1. monoclinic arsenic selenide in C2/m, #12, 2D sheet, N = 2 layers: revPBE+D3(BJ) me* 0.13 m_e
2. InAgTe2 in P-421m, (100) surface, 14.7 Å film: GGA-PBEsol ionization potential 5.13 eV
3. rhombohedral Ti₃AlO₆ in R3, #146: BLYP DOS near EF (about ±0.4 eV) 0.571 states/eV per atom
4. trigonal platinum disulfide in P3̄m1, #164, 2D sheet, 1 monolayer: PBE+D3(BJ) me* 0.39 m_e
5. CuPt-type GaAs₀.₅Sb₀.₅, (112̄0) facet, 10.4 Å thick: GGA-PBEsol ionization potential 4.68 eV
6. CrSi in P213: GGA-PBE DOS near EF (about ±0.2 eV) 1.039 states/eV per atom
7. hexagonal Pt₂Bi₃ in P6₃/mmc, #194: GGA-PBEsol a-axis length 4.640 Å, unit-cell parameter c 13.12 Å
8. monoclinic ordered Hf₀.₈Zr₀.₂C in C2/m, #12, (110) facet, 9.3 Å thick: GGA-PBEsol mean NN distance 2.169 Å, slab thickness d between the centres of the outermost atoms 8.297 Å, shortest interatomic contact 2.035 Å
9. tetragonal hafnium germanate in I4₁/a, #88: LDA (remark: doubtful: it includes the strain energy of another functional's geometry) formation energy -2.99 eV per atom
10. Al2InF9 in P-3m1: PET-MAD-S 1.6 (machine-learned potential) average volume per atom 13.5 Å3/atom
11. CdSb4 in P21/c: GGA-PBE average volume per atom 34.0 Å3/atom
12. NiSbS in P213, (001) surface, 8.9 Å film: GGA-PBE mean NN distance 2.372 Å, slab thickness d between the centres of the outermost atoms 7.533 Å, shortest interatomic contact 2.262 Å
13. Ga₆Te₃Se₂S, 2D sheet: r²SCAN (remark: doubtful) ionization potential 5.28 eV
14. zinc oxide, (101̄0) facet, 5.6 Å thick: PBE+D3+U calculated energy band gap 1.82 eV; vs measured: bulk ZnO (wurtzite, P63mc): band gap 3.2 eV
15. orthorhombic MnCoF₄ in Cmm2, #35, point defect Cl_F (next to 2 Co and 1 Mn), 1 out of 16: HSEsol calculated HOMO-LUMO gap 3.872 eV, total spin magnetic moment of the cell 0.000 μ_B, largest atomic spin magnetic moment 4.646 μ_B
16. monoclinic ordered W₀.₅Mo₀.₅Te₂ in Pm, #6, 2D sheet, N = 2 layers: GGA-PBE DOS near EF (about ±0.2 eV) 0.226 states/eV per atom
17. tetragonal strontium nickel tungstate, point defect Cl_O (6-fold site), 1 out of 18: GGA-PBE (remark: doubtful) total spin magnetic moment of the cell 5 μ_B, largest atomic spin magnetic moment 1.446 μ_B
18. monoclinic ZnSiS₃ in Cc, #9: GGA-PBEsol bulk modulus B 36 GPa
19. monoclinic ordered GeS₀.₅Te₀.₅ in Pm, #6, biaxially strained by -1% in the ordered crystal's own (001) plane: GGA-PBE calculated HOMO-LUMO gap 0.000 eV
20. orthorhombic ordered Hg₀.₅Zn₀.₅S₀.₅Se₀.₅ in Pmm2, #25, point defect I_Se, 1 out of 8: GGA-PBEsol substitution energy 0.67 eV
21. half-Heusler YAuSn, (110) facet, 9.4 Å thick: r²SCAN E_surf 1.34 J/m2
22. cubic Ba₂TiRuO₆ in Fm3̄m, #225: BLYP DOS near EF (about ±0.4 eV) 0.311 states/eV per atom, spin polarization around the Fermi energy -46.57 %, largest atomic spin magnetic moment 1.235 μ_B
23. trigonal In₉Al₂GaTe₃Se₉ in P31m, #157: LDA (remark: doubtful: it includes the strain energy of another functional's geometry) excess enthalpy over a mechanical mixture of P3m1 In₃GaTeSe₃ and P3m1 In₃AlTeSe₃ -0.792 meV per atom
24. trigonal Co₂NiAl₃ in P3̄m1, #164, neutral point defect Co_Al (next to 6 Co and 2 Ni), 36-atom supercell, elemental reference states: MACE-MPA-0 (machine-learned potential) energy of formation 1.59 eV